a (0 0 1)-oriented SrY2F8 surface [C2, no. 5] (10.3 Å film) was studied in r2SCAN, where its ionization potential equals 8.5 eV.
Within optPBE-vdW, a (10-10)-oriented MgCu3Zn2 surface [P63/mmc, no. 194] (10.8 Å film) is found to have a workfunction of 4.4 eV.
Within HSE06, a (1 1 0)-oriented CoPt2Cu surface [P4/mmm, no. 123] (5.7 Å film) (remark: doubtful: the cells may be in different spin or electronic states, so their differences needn't come from the stated change) is found to have a workfunction of 4.9 eV.
a (1 0 0)-oriented LiZnPO4 surface [I-4, no. 82] (7.1 Å film) was studied in HSE06, where its ionization potential equals 8.8 eV.
Within MS-B86bl, a neutral oxygen interstitial in Cu6SnO8 [Fm-3m, no. 225] (30-atom cell, from the pure elements) (remark: doubtful: it includes the strain energy of another functional's geometry) is found to have an E_f of 0.8 eV.
Within r2SCAN, lanthanum substituting for strontium in Sr2CoB2O6 [C2/m, no. 12] (1 in 6) (remark: not the ground state) is found to have a cell spin magnetic moment of 8 μ_B and a max. atomic spin moment ms of 2.463 μ_B.
Within EV93, a (1 0 0)-oriented BiAs3Se6 surface [P21/m, no. 11] (21.9 Å film) is found to have an electron affinity (EA) of 4.3 eV.
Within HSE06, KTlCl2 [R-3m] is found to have a calculated largest energy gap near the Fermi level of 4.681 eV and a calculated HOMO-LUMO energy gap ΔEHL of 4.681 eV.
Within r2SCAN, a neutral O interstitial in Ti8C4N3O [R-3m] (32-atom cell, from the pure elements) is found to have an E_f of 1.9 eV.
Co substituting for Ag in Ag2Cr2O7 [C2/m] (1 in 6) was studied in r2SCAN, where its cell spin magnetic moment equals 4 μ_B and its max. atomic spin moment ms equals 2.553 μ_B.
Fe substituting for Co (site 2 of 2) in Ti2IrCo2PtAl2 [P-4m2] (12.5% Fe) was studied in r2SCAN, where its electronic density of states near the Fermi level (within about 0.4 eV) equals 0.288 states/eV per atom, its spin polarization near the Fermi level equals 92.99 %, its cell spin magnetic moment equals 11 μ_B and its max. atomic spin moment ms equals 1.542 μ_B.
a (0 1 0)-oriented Ca2ZrO4 surface [Pbam, no. 55] (19.6 Å film) was studied in HSEsol (remark: doubtful: it includes the strain energy of another functional's geometry), where its surface energy γ equals 1.2 J m-2.